ZnSnCSe [I212121] (+1.5% uniaxial strain along [010]) was studied in PBEsol+U, where its total energy per atom referenced to zero strain equals 0.899 meV per atom and its applied uniaxial stress (σ > 0 for tension) equals 1.054 GPa.